W7Nb (No. 229) by MACE-MPA-0 (machine-learned potential) -> formation energy -0.03 eV/atom
ordered SnS0.125Te0.875 (No. 47) by PET-OMAD-S (machine-learned potential) -> formation energy -0.30 eV/atom
H4AlNF4 (No. 140) by r2SCAN+rVV10 (remark: doubtful: it includes the strain energy of another functional's geometry) -> formation energy -2.17 eV/atom
TaWMoN3 (R3) by r²SCAN -> formation energy -0.66 eV/atom
Nb4N (No. 221) by GGA-PBE (remark: doubtful: it includes the strain energy of another functional's geometry) -> formation energy -0.42 eV/atom
Ta3LiO8 (No. 59) by GGA-PBE (remark: doubtful: it includes the strain energy of another functional's geometry) -> formation energy -2.83 eV/atom
SrBaF2I2 (No. 166) by PET-MAD-S 1.6+D3(BJ) (machine-learned potential) -> formation energy -3.01 eV/atom
Ga2Pb2Te5 (No. 164) by rev-vdW-DF2 (remark: doubtful: it relaxed to a cell whose proportions differ from the given one's by over 8%) -> formation energy -0.22 eV/atom
Ag5Au3 (No. 6) by GGA-PBEsol -> formation energy -0.03 eV/atom
Ca3Li3SbPAs (P-6) by DFT-LDA (remark: doubtful: it includes the strain energy of another functional's geometry) -> formation energy -1.11 eV/atom
CuFeP2O7 (C2) by GGA-PBEsol -> formation energy -1.78 eV/atom
Cu2InAlSe4 (I-4) by BLYP+D3 -> formation energy -0.65 eV/atom
Zr2HfSe6 (No. 71) by GGA-PBE -> formation energy -1.00 eV/atom
GeBiSbTe4 (I-4m2) by r²SCAN -> formation energy -0.01 eV/atom
ordered Ge2.5Si0.5N4 (No. 166) by SevenNet-l3i5+D3(BJ) (machine-learned potential) -> formation energy -0.30 eV/atom
TaW2MoS8 (P3m1) by r2SCAN+D3(BJ) -> formation energy -1.06 eV/atom
Ni2FeSe4 (No. 227) by MACE-MPA-0 (machine-learned potential) -> formation energy -0.27 eV/atom
Zr2HfPb3O9 (No. 65) by GGA-PBEsol -> formation energy -2.56 eV/atom
AlFeLa2O6 (No. 87) by GGA-PBEsol (remark: doubtful) -> formation energy -2.94 eV/atom
ZnY4As4O (No. 215) by GGA-PBEsol -> formation energy -1.50 eV/atom
MnTiLa2O6 (No. 225) by r²SCAN (remark: doubtful: it includes the strain energy of another functional's geometry) -> formation energy -3.20 eV/atom
CuAl (No. 166) by r²SCAN (remark: doubtful: it includes the strain energy of another functional's geometry) -> formation energy -0.12 eV/atom [lab value: CuAl (C2/m): formation enthalpy = -9.8 kcal/mol (298 K)]
Cu2HgSnSe4 (I-4) by DFT-LDA (remark: doubtful: it includes the strain energy of another functional's geometry) -> formation energy -0.22 eV/atom
SnZrTe4 (No. 115) by GGA-PBEsol -> formation energy -0.33 eV/atom